SevenNet-l3i5+D3(BJ) (machine-learned potential) predicts that HfN2O6F2 (P-3m1) (remark: doubtful: it relaxed to a cell whose proportions differ from the given one's by over 8%) has a V/N of 11.4 A^3/atom.
DFT-LDA gives Ag2Al (Cmcm) a V/N of 15.6 A^3/atom.